DFT (r2SCAN) predicts that N substituting for O in hexagonal Ca₄OCl₆ (P6₃mc) (1 out of 4) has a calculated widest gap near the Fermi level of 4.241 eV and a calculated gap between filled and empty levels of 0.000 eV.